First-principles data

The W solute atom at the (111) surface of Cu (copper) (#225) (unreconstructed vicinal (557), A-type steps, 12.4 Å terraces, W substituting for a step-edge Cu atom, one per 7.6 Å of step length) was studied in PBEsol (remark: converged only to about 0.04 eV), where its work function change relative to the clean surface equals 0.08 eV.